Within rev-vdW-DF2//r2SCAN+rVV10, the reaction LaCp3 → C15H14La* + H* (by C-H scission, on the surface's metal atoms; LaCp3 = tris(cyclopentadienyl)lanthanum) at a full inhibitor layer of butanethiol (bound by BuSH → C4H9S* + ½ H2; 5.6 per nm²) on clean TiN(100) (1.78 nm² supercell) (remark: not checked against measurements; from a constrained structure, not a true saddle; other bonds change too; the inhibitors move aside, over an unknown barrier; the reference layer relaxed to a lower form) is found to have an ETS − E(separated reactants) of 6.37 eV, an activation barrier from the adsorbed state of 7.00 eV and a shift of the transition-state energy by the inhibitor, inhibited less uninhibited surface, each at its best site of 6.17 eV.
The reaction Ru(tmm)(CO)3 → Ru(tmm)(CO)2* + CO* (Ru(tmm)(CO)3 = tricarbonyl(trimethylenemethane)ruthenium) at a full inhibitor layer of benzenethiol (bound by PhSH → C6H5S* + ½ H2; 1.9 per nm²), less one molecule per cell, on bare Ru(0001) surface (1.57 nm² supercell) was studied in rev-vdW-DF2//r2SCAN+rVV10 (remark: not checked against measurements; an unconfirmed saddle; the inhibitors move aside, over an unknown barrier), where its ETS − E(separated reactants) equals -3.12 eV, its activation barrier from the adsorbed state equals 0.02 eV and its shift of the transition-state energy by the inhibitor, inhibited less uninhibited surface, each at its best site equals 0.22 eV.
The reaction O-H* + HfCpCl3 → O-Hf(C5H5)Cl2* + HCl (HfCpCl3 = trichloro(cyclopentadienyl)hafnium) at a full inhibitor layer of acetylacetone (enol) (bound by Hacac + OH* → C5H7O2* + H2O; 3.3 per nm²) on amorphous HfO2 with 6.7 OH per nm² (1.19 nm² cell) was studied in HSE06-D3(BJ)//r2SCAN+rVV10 (remark: not checked against measurements; a surface atom is drawn up, over an unknown barrier; an unconfirmed saddle; one patch of a glass that a learned potential made), where its ETS − E(separated reactants) equals 1.53 eV and its shift of the transition-state energy by the inhibitor, inhibited less uninhibited surface, each at its best site equals 2.94 eV.
The reaction SiH3(NSi2H6) → SiH2(NSi2H6)* + H* at a full inhibitor layer of butanethiol (bound by BuSH → C4H9S* + ½ H2; 6.1 per nm²), less one molecule per cell, on bare W(110) surface (1.48 nm² supercell) was studied in optB88-vdW//r2SCAN+rVV10 (remark: not checked against measurements; other bonds change too; the reference layer relaxed to a lower form; the top may be a constrained point on the way into the layer), where its ETS − E(separated reactants) equals -0.29 eV and its shift of the transition-state energy by the inhibitor, inhibited less uninhibited surface, each at its best site equals 5.08 eV.
Within optB88-vdW//r2SCAN+rVV10, the reaction Mo(CO)6 → Mo(CO)5* + CO on α-cristobalite SiO₂(101) with a surface OCH₃ density of 4.9 nm⁻² (1.63 nm² supercell) (remark: r2SCAN+rVV10 missed its lab check on barriers) is found to have an ETS − E(separated reactants) of 0.69 eV.